Simulation summary

r2SCAN+rVV10 gives the clean Ir(100) surface after uptake of 3.4 S atoms/nm² (simulation cell with a 1.18 nm² cross-section parallel to the surface) (remark: from a provisional projection) a mean ICOHP in the starting surface of the iridium–iridium back bonds that remain intact, surface Ir subsequently bonded to 1 added S of -1.62 eV and a bond-averaged ICOHP for intact back bonds from surface Ir with 1 added S to neighboring Ir, after modification of -1.50 eV.